We ran HSE06 on Li<sub>2</sub>Ta<sub>2</sub>Se<sub>3</sub>S in No. 156 and found that its computed smallest direct gap is 1.715 eV. We ran HSE06+D3 on NbS<sub>3</sub>-I (+1.6% isotropic strain within the (001) plane) and found that its computed smallest direct gap is 1.427 eV, its strain energy is 4.889 meV atom⁻¹ and its mean in-plane stress (negative in compression) is 2.692 GPa. Experimentally, unstrained NbS3 (type II, P21/m) has a band gap of 0.38 eV (Peierls gap 2Δ of the charge-density-wave state). When LaMn<sub>2</sub>SiN in No. 63 is calculated with MS1, the V/N is 15.7 A^3/atom. When V2OF5 in C2 (-3.6% biaxial strain in the (001) plane) is calculated with r²SCAN, the maximum first-shell bond length around fluorine is 1.963 Å and the ε<sub>zz</sub> (z normal to the (001) plane) is 1.858 %. We ran SevenNet-0 (machine-learned potential) on Co9B2Ge4 in I-42m and found that its formation energy is -0.30 eV atom⁻¹. We ran GGA-PBEsol on Pu<sub>2</sub>Pt<sub>2</sub>Pb in No. 127 and found that its average DOS within approximately ±0.2 eV of the Fermi level is 3.096 states/eV per atom, its spin polarisation in the vicinity of the Fermi level is 87.32 %, its Voigt–Reuss–Hill shear modulus is 36.83 GPa, its modulus of elasticity (Hill average) is 99.54 GPa, its second-order elastic constant C<sub>11</sub> is 152.8 GPa and its second-order elastic constant C<sub>12</sub> is 90.12 GPa. We ran r2SCAN+D3(BJ) on C<sub>5</sub>H<sub>5</sub>NO<sub>3</sub>S in No. 14 (pressure: 4 GPa) (remark: without LO-TO splitting) and found that its highest-frequency Γ mode without LO–TO splitting is 3310 cm⁻¹. We ran GGA-PBEsol on Cd<sub>3</sub>Y<sub>4</sub>Fe<sub>2</sub> in No. 10 (FM) and found that its magnetic moment per atom is 0.27 Bohr magnetons per atom. When VCuO<sub>2</sub> in No. 194 is calculated with HSE06 (remark: doubtful: the run may have ended in a false, metastable or unconverged electronic or spin state), the magnetic moment per atom is 0.00 Bohr magnetons per atom. When BaSrCl<sub>4</sub> in No. 123 is calculated with LDA (remark: doubtful), the directional harmonic mean hole mass ⟨1/m<sub>h</sub>*⟩⁻¹ is 1.117 m0. When Zn<sub>5</sub>In<sub>2</sub>S<sub>8</sub> in No. 119 is calculated with HSE06, the formation energy is -0.83 eV atom⁻¹. When V<sub>3</sub>Mo<sub>5</sub> in No. 229 is calculated with HSE06 (remark: doubtful: it includes the strain energy of another functional's geometry), the formation energy is -0.14 eV atom⁻¹. When Ba<sub>2</sub>Bi<sub>2</sub>O<sub>7</sub> in No. 12 (-2.4% isotropic strain within the (010) plane) is calculated with r²SCAN, the computed smallest direct gap is 1.731 eV. When YRu<sub>3</sub>B<sub>2</sub> in No. 191 is calculated with LDA, the formation energy is -0.46 eV atom⁻¹. When CrMoB8 in Pmn21 (at 8 GPa) is calculated with HSE06, the computed band-gap energy is 0.00 eV. We ran r²SCAN on Mo<sub>6</sub>W<sub>5</sub>Ru in No. 71 and found that its V/N is 15.7 A^3/atom.